{"compound": "nitrogen atom adsorbed on the Al termination of Al3Ti(110)", "system": "1.4 N atoms per nm², energetically preferred site", "method": "rev-vdW-DF2", "largest atomic displacement in the host lattice [Å]": 0.29, "energy cost of distorting the host lattice [eV]": 0.49}
{"compound": "transition state of the gas-phase protolysis Pt(CH3)3Cp + N2H4 → Pt(NH2NH)(CH3)3 + CpH", "system": "S = 0 pathway", "method": "ωB97X-D3(BJ)", "Pt···C separation in the bond undergoing cleavage [Å]": 2.48, "MBO(Pt–C) for the breaking bond": 0.54, "H···N separation in the bond undergoing cleavage [Å]": 1.41, "MBO(H–N) for the breaking bond": 0.29, "Pt···N separation in the nascent bond [Å]": 2.12, "Mayer bond order between the bond-forming Pt and N atoms": 0.79}
{"compound": "a free-standing (100) film of 6 cation layers cut from θ (C2/m) Al2O3", "system": "indexed on a 11.8 × 2.9 × 5.6 Å cell, 2×1 cell, with 1 × (3 O replaced by 2 N) on each face per 33 Å² cell", "method": "r2SCAN+rVV10", "remark": "not checked against measurements", "⟨q_Bader⟩ of cations in cation layer 1 (surface layer = 1, average of both faces) [e]": 2.45, "⟨q_Bader⟩ of cations in cation layer 2 (surface layer = 1, average of both faces) [e]": 2.50, "⟨q_Bader⟩ of cations in cation layer 3 (surface layer = 1, average of both faces) [e]": 2.51}
{"compound": "surface step Ni(CH2CHCH2)* + O* → Ni(CH2CHCH)* + OH* on the (111) face of nickel", "method": "harmonic transition-state theory on RPBE//rev-vdW-DF2", "log10 of the forward rate constant in site⁻¹ s⁻¹ at 200 °C and unit coverages": -4.3, "log10 of the forward rate constant in site⁻¹ s⁻¹ at 300 °C and unit coverages": -1.5, "log10 of the forward rate constant in site⁻¹ s⁻¹ at 400 °C and unit coverages": 0.5, "log10 kb (s⁻¹ per site, unit coverages) at 300 °C": 6.1}
{"compound": "TaCl5 on Al-precovered (17.2 nm⁻²), Al-terminated Al3Ta(110)", "system": "supercell area of 1.4 nm²", "method": "r2SCAN+rVV10//rev-vdW-DF2", "remark": "the same calculation in rev-vdW-DF2 missed its lab check on clean surfaces; an adsorbed state may be short-lived", "adsorption energy E_ads (negative = bound) [eV]": -1.10, "change in adsorbate binding energy from the clean surface (positive = weakened, negative = strengthened) [eV]": 1.46}
{"compound": "antipolar orthorhombic (Pbca) Hf0.5Zr0.5O2 with Mg on 6.25% of the cation sites and Ta on 12.5% of the cation sites", "system": "stress-free, one quasi-random Hf13Zr13Ta4Mg2O64 cell", "method": "r2SCAN+rVV10", "effective coordination number of magnesium": 6.5, "mean bond length around Mg [Å]": 2.167, "effective coordination number of oxygen": 3.4, "mean bond length around O [Å]": 2.122}
{"compound": "hydroxylated wurtzite ZnO(10-10), with 3.0 terminal OH, 3.0 bridging OH and 3.0 H2O per nm²", "system": "reaction O-H* + MoO2Cl2 → O-MoO2Cl* + HCl (first ligand exchange), cell area 1.34 nm²", "method": "HSE06-D3(BJ)//r2SCAN+rVV10", "remark": "not checked against measurements; other bonds change too", "net energy change from isolated reactants to isolated products [eV]": -0.64, "reaction energy from isolated reactants to adsorbed products (before desorption) [eV]": -0.85, "energy of desorption of the volatile reaction product [eV]": 0.21}
{"compound": "reaction RuCp2(g) + [AlH(CH3)2]3(g) → RuAl(s) + 2 Al(CH3)3(g) + 2 CpH(g) + 1/2 H2(g)", "method": "r2SCAN+rVV10//rev-vdW-DF2", "remark": "this method missed its lab check, putting depositions too far uphill", "ΔE_elec of reaction [eV]": 0.18}
{"compound": "Cu(cod) adsorbed on Al/Cu-terminated θ-CuAl2(101)", "system": "cod: 1,5-cyclooctadiene", "method": "rev-vdW-DF2", "q_ads (Bader) [e]": -0.58, "Δφ on adsorption at 1.41 nm² per adsorbate [eV]": -0.79, "highest adsorbate normal-mode frequency (harmonic approximation) [cm^-1]": 3036}
{"compound": "Si (elemental silicon)", "system": "Ge–Pt defect pair (Ge_Si–Pt_Si), total spin moment of 0 μB in the +2 charge state and 1 μB in the +1 charge state", "method": "DFT (r2SCAN)", "remark": "the pair isn't bound at some charges; one charge would lose its carrier to a band; this method missed its lab check", "E(+2/+1) - E_VBM [eV]": -0.03, "E_CBM - E(+2/+1) [eV]": 0.80}
{"compound": "InP (indium monophosphide)", "system": "P–Si defect pair (P_In–Si_In), minimum-energy configuration at every charge state", "method": "hybrid DFT (HSE06)", "lowest eigenvalue of the elastic dipole tensor in charge state +1, with the Fermi level at the VBM (positive for lattice expansion) [eV]": -17.9, "middle of the three eigenvalues of the elastic dipole P, charge state q = +1, Fermi level pinned at the VBM, P > 0 for expansion [eV]": -16.6, "elastic dipole tensor, max. principal value (q = +1, EF at VBM, > 0 for expansion) [eV]": 1.6}
{"compound": "single Ir interstitial in H-free a-SiOC containing 9% C", "system": "EF = Eg/2 above the VBM", "method": "HSE06 on r2SCAN geometries", "remark": "not checked against measurements; the glass is a bond-switching model", "equilibrium charge state [e]": 1}
{"compound": "Ti-substituted 4H-SiC (P63mc, 6.25% of C atoms replaced, dopant density 3.0×10²¹ cm⁻³)", "system": "neutral impurity under periodic boundary conditions, cubic-like (k) site surrounded by 4 Si, site-symmetry group m (Cs), cell held at the undoped r2SCAN lattice, without spin-orbit coupling", "method": "TASK on r2SCAN geometries", "remark": "not checked against measurements; the structure may be peculiar to so small a cell", "calculated mean energy of the second-lowest Ti d level in the gap (above the valence band edge) [eV]": 2.12, "calculated bottom of the second-lowest Ti d level in the gap (above the valence band edge) [eV]": 1.66, "calculated top of the second-lowest Ti d level in the gap (above the valence band edge) [eV]": 2.77, "filling of the second-lowest Ti d level in the gap [%]": 100, "share on Ti of the second-lowest Ti d level in the gap [%]": 52}
{"compound": "bilayer CaI2 in the antiparallel AbC CbA configuration", "system": "stacking order: bottom → top, anions: uppercase", "method": "DFT (LDA)", "remark": "not checked against measurements", "total energy relative to the AbC AcB stacking [meV per unit cell]": 60.48, "interlayer gap Δz between the interfacial atomic planes [Å]": 4.048}
{"compound": "neutral aqueous hydrolysis of Ge(SiH3)(OH)2–SiH3 (a cluster mimicking SiGe) at the Ge–Si bond", "system": "without additional explicit water molecules, etchant 1 mol L⁻¹, direct path (no adduct)", "method": "PBE0-D3(BJ)/SMD//B3LYP-D4", "remark": "this method missed its lab check; ωB97M-V's barriers for Ge and SiGe are far above those from measured etch rates", "ΔG‡(25 °C, largest rise from reactants or any earlier minimum) [kJ/mol]": 176.7, "log₁₀(k_TST/s⁻¹) per bond (pure H₂O, 25 °C)": -18.2}
{"compound": "amorphous solid Ta48N12O40", "system": "liquid-quenched", "method": "LDA on PBEsol geometries", "remark": "not fully relaxed; a learned potential made the glass", "DOS(EF) [states/(eV atom)]": 0.31}
{"compound": "non-crystalline Ga-Zn oxide of metal composition Ga:Zn = 1:1", "system": "Zn atom (bonded to 4 O; 2.92 Å from the defect) at an O vacancy (charge +2; the missing O was bonded to 1 Ga and 3 Zn; nearest metals Ga at 2.1 Å, Zn at 2.7 Å, Zn at 2.8 Å, Zn at 2.9 Å and Ga at 3.2 Å)", "method": "DFT (r2SCAN)", "remark": "such values missed their lab check; a learned potential made the glass; includes a lasting rearrangement of the glass; the sign means little, as η is near 1", "C_Q(⁶⁷Zn) [MHz]": 19.7, "asymmetry ηQ of the quadrupole coupling tensor": 0.95}
{"compound": "α-cristobalite SiO2(101) surface with 4.9 single silanol groups per nm²", "system": "O atom (in ClCrO2; bonded to Cr; accepting an H bond from O; one of 2 alike) of the adsorbed product of the step O-H* + CrO2Cl2 → O-CrO2Cl* + HCl, 0.61 nm⁻² coverage", "method": "r2SCAN ΔSCF on r2SCAN+rVV10 geometries", "remark": "its lab check passed, but had no case like this; the product may have lower forms", "initial-state term of ΔEB(O 1s) relative to the substrate line [eV]": 1.60}
{"compound": "N out-diffusion at the Si/Ti-terminated Ti5Si3(0001) surface", "system": "N areal density 2.1 nm⁻², from the energetically preferred site 2.15–4.3 Å below the surface to that in the top 2.15 Å", "method": "r2SCAN+rVV10 + harmonic transition-state theory on rescaled rev-vdW-DF2 geometries and vibrations", "remark": "not checked against measurements; the slab may have a lower magnetic state", "common logarithm of the first-order rate constant (s⁻¹) at 200 °C": -24.0, "common logarithm of the first-order rate constant (s⁻¹) at 300 °C": -17.5, "common logarithm of the first-order rate constant (s⁻¹) at 400 °C": -13.0}
{"compound": "Ru(acac)3 adsorbed on Ru(10-15) precovered with 4.1 CH3 per nm²", "system": "1.69 nm² cell, acac: acetylacetonate", "method": "RPBE//rev-vdW-DF2", "remark": "the same calculation in rev-vdW-DF2 missed its lab check on clean surfaces", "adsorption energy E_ads (negative = bound) [eV]": 1.95, "change in adsorbate binding energy from the clean surface (positive = weakened, negative = strengthened) [eV]": 3.40}
{"compound": "AlN (aluminium nitride)", "system": "Si–Zr defect pair (Si_Al–Zr_Al), charge state 0, C1 symmetry", "method": "PBEsol at r2SCAN's lattice", "minimum Si-N bond distance at the defect site [Å]": 1.715}
{"compound": "wurtzite polymorph of Zn0.67Mg0.33O missing 4.17% of its lattice oxygen with the resulting vacancies uncompensated", "system": "fully relaxed, one Zn32Mg16O46 SQS, lowest unconstrained polarization switching pathway found for 48 f.u.", "method": "HSE06 on r2SCAN+rVV10 geometries", "remark": "not checked against measurements; the saddle is unconfirmed", "ferroelectric switching energy barrier [meV per formula unit]": 75.5}
{"compound": "gas-phase dissociation WCl5(NEt2)⁺ → WCl4(NEt2)⁺ + Cl", "method": "ωB97M-V//ωB97X-D3(BJ)", "remark": "not checked against measurements; the ion is at best metastable", "dissociation energy at 0 K [eV]": 1.15}
{"compound": "reaction MoBr4* → MoBr3* + Br* on Si-terminated tetragonal MoSi2(112) precovered with 6.5 CH3 per nm²", "system": "supercell area of 1.24 nm²", "method": "rev-vdW-DF2", "remark": "the layer has a lower arrangement that the search missed; the surface itself rearranges; the layer rearranges into a higher form than its reference, and a lower one may exist; may include a further rebuilding of the surface", "TS Mo···Br distance (bond cleavage) [Å]": 3.13, "imaginary frequency of the transition state (magnitude, rigid slab) [cm^-1]": 35, "net Bader charge on the adsorbate in the activated complex [e]": -1.21, "ΔE_ZPE‡ for the forward reaction [eV]": 0.01}
{"compound": "monoclinic hafnium(IV) oxide", "system": "Ba–W defect pair (Ba_Hf–W_Hf), charge +1, spin 1/2, about C1 symmetry, nucleus: Ba with 8 O at 2.41 to 3.27 Å, part of the defect, 4.43 Å from the atom with the most spin", "method": "r2SCAN on HSE06 geometries", "remark": "a lower, rearranged state exists; the isotropic part lacks core polarization", "isotropic ¹³⁷Ba hyperfine coupling a [MHz]": 86.8, "anisotropic ¹³⁷Ba hyperfine parameter b (A∥ = a + 2b) [MHz]": 28.6}
{"compound": "non-crystalline In-Zn oxide of metal composition In:Zn = 5:1", "system": "O atom (bonded to 1 In and 3 Zn; 3.29 Å from the defect) at an O vacancy holding one H (charge +1; as H on metal; the missing O was bonded to 1 In and 2 Zn; nearest metals Zn at 1.8 Å, Zn at 1.9 Å, In at 2.0 Å, In at 3.2 Å and In at 3.7 Å)", "method": "LAK on r2SCAN geometries", "remark": "such values missed their lab check; a learned potential made the glass", "¹⁷O quadrupolar coupling constant C_Q [MHz]": 3.03}
{"compound": "GaN(0001) with three F for every four top Ga atoms", "system": "etch step *GaF2 + HF(g) → *GaF2-F + H (on 1 N) (HF splitting its H-F bond), 1.05 nm² supercell", "method": "ωB97M-V//r2SCAN+rVV10", "remark": "not checked against measurements; other bonds change too; the polar slab has an unscreened field; the product isn't quite the equation's", "reverse reaction barrier [eV]": 0.69}
{"compound": "wurtzite-type AlN with gallium substituted on 4.17% and yttrium on 4.17% of the cation sites", "system": "no applied stress, one quasirandom Al44Ga2Y2N48 supercell, single-domain homogeneous reversal by way of the h-BN-type structure", "method": "HSE06 on r2SCAN+rVV10 geometries", "remark": "not checked against measurements", "ferroelectric switching energy barrier [meV per formula unit]": 233.6}
{"compound": "short-circuited V(001)/BaTiO3(001)/V(001) capacitor with a tetragonal P4mm film", "system": "17 cation planes thick, ending in BaO, bcc V strained to fit the film, started as one domain, polarity named as it started, planes counted from the interface that the polarization points away from", "method": "r2SCAN+rVV10", "remark": "not checked against measurements; the electrode is strained by up to 5.9%; the film split into two opposed domains, so its polarization and field are only means", "local density of states at the Fermi energy in cation plane 13 [per eV per cation]": 0.011, "local density of states at the Fermi energy in cation plane 14 [per eV per cation]": 0.74, "local density of states at the Fermi energy in cation plane 15 [per eV per cation]": 0.0081, "local density of states at the Fermi energy in cation plane 16 [per eV per cation]": 0.58, "local density of states at the Fermi energy in cation plane 17 [per eV per cation]": 0.033}
{"compound": "reactant complex of the gas-phase ligand exchange Rh(Me-amd)(CO)2 + Al(CH3)3 → Rh(CH3)(CO)2 + Al(Me-amd)(CH3)2", "system": "singlet; Me-amd: N,N'-dimethylacetamidinate", "method": "r2SCAN-D4//ωB97X-D3(BJ)", "remark": "not checked against measurements", "ΔH(298 K) relative to separated reactants [kJ/mol]": -92.1}
{"compound": "non-crystalline Ga-Zn oxide of metal composition Ga:Zn = 5:1", "system": "O atom (bonded to 2 Ga and 1 Zn; 2.85 Å from the defect) at an O vacancy (charge 0; the missing O was bonded to 2 Ga and 1 Zn; nearest metals Ga at 1.4 Å, Ga at 1.6 Å, Zn at 2.3 Å, Ga at 2.8 Å and Ga at 3.2 Å)", "method": "LAK on r2SCAN geometries", "remark": "such values missed their lab check; a learned potential made the glass", "¹⁷O quadrupolar coupling constant C_Q [MHz]": 5.13}
{"compound": "Cu (copper)", "space_group": "Fm-3m, No. 225", "system": "cleavage fracture on a (111) plane decorated with Ag_Cu substitutional defects, 2.01 Ag atoms/nm² (1 per 9 primitive surface cells), charge-neutral supercell, cleaved between atomic layers 2.06 Å apart", "method": "DFT (r2SCAN)", "rigid-body separation energy E_sep at a crack opening of 0.25 Å [J/m^2]": 0.266, "rigid-body separation energy E_sep at a crack opening of 0.45 Å [J/m^2]": 0.666, "rigid-body separation energy E_sep at a crack opening of 0.65 Å [J/m^2]": 1.083, "rigid-body separation energy E_sep at a crack opening of 0.9 Å [J/m^2]": 1.546, "rigid-body separation energy E_sep at a crack opening of 1.4 Å [J/m^2]": 2.213, "rigid-body separation energy E_sep at a crack opening of 2.2 Å [J/m^2]": 2.740}